PBE0-D3(BJ)//ωB97X-D3(BJ) gives the gas-phase dissociative ionization e⁻ + Ti(NMe2)2(OH)2 → Ti(NMe2)(OH)2 + NMe2⁺ (rearranged) + 2 e⁻ (remark: not checked against measurements) a 0 K thermochemical threshold energy of 8.85 eV. PBE0-D3(BJ)//ωB97X-D3(BJ) predicts that the gas-phase dissociative electron attachment e⁻ + NbF4(OiPr) → NbF3(OiPr)⁻ + F (remark: not checked against measurements) has a 0 K thermochemical threshold energy of 4.31 eV. ωB97M-V//ωB97X-D3(BJ) gives the gas-phase ion-pair formation e⁻ + AsMe2(NEtMe) → AsMe(NEtMe)⁺ + CH3⁻ + e⁻ (remark: not checked against measurements) a 0 K thermochemical threshold energy of 8.83 eV. B2GP-PLYP-D3(BJ)//ωB97X-D3(BJ) predicts that the gas-phase dissociative ionization e⁻ + Mn(OH)(Me-amd) → Mn(Me-amd) + OH⁺ + 2 e⁻ (Me-amd: N,N'-dimethylacetamidinato) (remark: not checked against measurements) has a 0 K thermochemical threshold energy of 17.35 eV. r²SCAN-D4//ωB97X-D3(BJ) predicts that the gas-phase dissociative ionization e⁻ + Ni(OH)(dmap) → Ni(dmap) + OH⁺ + 2 e⁻ (dmap: 1-dimethylamino-2-propoxo) (remark: not checked against measurements) has a 0 K thermochemical threshold energy of 17.33 eV. ωB97M-V//ωB97X-D3(BJ) gives the gas-phase dissociative ionization e⁻ + Ti(NHMe)(NMe2)3 → Ti(NMe2)3⁺ + NHMe + 2 e⁻ (remark: not checked against measurements) a 0 K thermochemical threshold energy of 9.21 eV. CCSD(T)//ωB97X-D3(BJ) gives the gas-phase DI process e⁻ + SnF4(C2H4) → 2e⁻ + SnF4⁺ + C2H4 (remark: not checked against measurements) a 0 K thermochemical threshold energy of 14.66 eV. CCSD(T)//ωB97X-D3(BJ) predicts that the gas-phase dissociative ionization e⁻ + MgCp2 → MgCp⁺ + Cp + 2 e⁻ (remark: not checked against measurements) has a 0 K thermochemical threshold energy of 10.10 eV.